Within GAM, AgAuCaGeTe$_{4}$ in I$\bar{4}$ (remark: doubtful: the gap is so narrow that the bands may be inverted) is found to have a hole mass (harmonic mean over directions) of 0.212 m_e. SrAl$_{2}$S$_{2}$Se$_{2}$ in Cccm was studied in SG4, where its hole mass (harmonic mean over directions) equals 0.741 m_e. B$_{3}$N$_{2}$P in Imm2 was studied in GFN1-xTB (tight binding) (remark: doubtful), where its hole mass (harmonic mean over directions) equals 0.474 m_e. Ag$_{2}$CaSnSe$_{4}$ in I$\bar{4}$2m was studied in r²SCAN+rVV10 (remark: doubtful), where its hole mass (harmonic mean over directions) equals 0.637 m_e. Within TPSS, InAuI$_{2}$ in C2/m is found to have a hole mass (harmonic mean over directions) of 0.272 m_e. Ge$_{7}$Si$_{3}$ in R3m was studied in MVS, where its hole mass (harmonic mean over directions) equals 0.167 m_e. FrRb2Ag3Sb2 in R-3m was studied in MS0, where its hole mass (harmonic mean over directions) equals 0.630 m_e. Al$_{3}$PAs$_{2}$ in P3m1 was studied in DFT (LDA), where its hole mass (harmonic mean over directions) equals 0.278 m_e, its shear modulus (Hill average) equals 43.10 GPa, its Young's modulus (Hill average) equals 109.7 GPa, its elastic constant C11 equals 146.4 GPa and its elastic constant C12 equals 52.02 GPa. Within DFT-PBEsol, K$_{2}$CaMgF$_{6}$ in Fm$\bar{3}$m (remark: doubtful) is found to have a hole mass (harmonic mean over directions) of 3.196 m_e. ScGaAl$_{2}$N$_{4}$ in P3m1 was studied in DFT-r2SCAN, where its hole mass (harmonic mean over directions) equals 0.841 m_e. Within DFT-PBEsol, Hf2SrBaO6 in Imm2 (remark: doubtful: two programs disagree under PBEsol) is found to have a hole mass (harmonic mean over directions) of 0.823 m_e. Mg$_{2}$Zn$_{3}$Se$_{3}$S$_{2}$ in Cm was studied in DFT-PBEsol, where its hole mass (harmonic mean over directions) equals 0.385 m_e, its shear modulus (Hill average) equals 23.07 GPa, its Young's modulus (Hill average) equals 61.51 GPa, its highest zone-centre vibration of the computed cell equals 349.4 cm⁻¹, its Poisson's ratio (Hill average) equals 0.333 and its longitudinal speed of sound in a polycrystal equals 4.776 km/s. Within DFT (LDA), Sr$_{2}$Ge in Fm$\bar{3}$m (remark: doubtful: the gap is so narrow that the bands may be inverted) is found to have a hole mass (harmonic mean over directions) of 0.469 m_e. Within DFT-r2SCAN, Cs2RuO2Cl4 in I4/mmm is found to have a hole mass (harmonic mean over directions) of 3.553 m_e. ZnGe4O9 in C2 was studied in DFT-HSE06 (remark: doubtful), where its hole mass (harmonic mean over directions) equals 3.591 m_e. Mg4HgS5 in R3m was studied in DFT-r2SCAN, where its hole mass (harmonic mean over directions) equals 0.526 m_e. Within DFT-PBEsol, YSc$_{2}$In$_{2}$N$_{5}$ in R$\bar{3}$m is found to have a hole mass (harmonic mean over directions) of 0.415 m_e, a shear modulus (Hill average) of 106.5 GPa, a Young's modulus (Hill average) of 269.1 GPa, an elastic constant C11 of 365.7 GPa and an elastic constant C12 of 113.3 GPa. Within optB88-vdW, KMg$_{4}$Sb$_{3}$ in R$\bar{3}$m is found to have a hole mass (harmonic mean over directions) of 0.269 m_e, a shear modulus (Hill average) of 19.50 GPa, a Young's modulus (Hill average) of 47.93 GPa, an elastic constant C11 of 65.96 GPa and an elastic constant C12 of 23.81 GPa. AcAgOS in P4/nmm was studied in MS2, where its hole mass (harmonic mean over directions) equals 0.554 m_e. Within DFT (LDA), Ba$_{5}$SSe$_{4}$ in Immm is found to have a hole mass (harmonic mean over directions) of 0.427 m_e. Within DFT (LDA), MgIn$_{2}$SeS$_{3}$ in P1 is found to have a hole mass (harmonic mean over directions) of 0.391 m_e and an energy of mixing from MgIn2Se4 and MgIn2S4 in the I-4 structure of 1.816 meV/atom. RbVOBr$_{2}$Cl$_{2}$ in C2 was studied in DFT-HSE06 (remark: doubtful: it relaxed to a cell whose proportions differ from the given one's by over 8%), where its hole mass (harmonic mean over directions) equals 2.600 m_e, its highest zone-centre vibration of the computed cell equals 1114 cm⁻¹ and its energy of mixing from RbVOBr4 and RbVOCl4 in the C2 structure equals 2.860 meV/atom. MoW$_{3}$S$_{12}$ in P4 was studied in r²SCAN+D3(BJ), where its hole mass (harmonic mean over directions) equals 1.639 m_e and its highest zone-centre vibration of the computed cell equals 561.8 cm⁻¹. Within DFT-r2SCAN, CsRb$_{2}$KAu$_{2}$Bi$_{2}$ in Pm (remark: doubtful) is found to have a hole mass (harmonic mean over directions) of 1.763 m_e.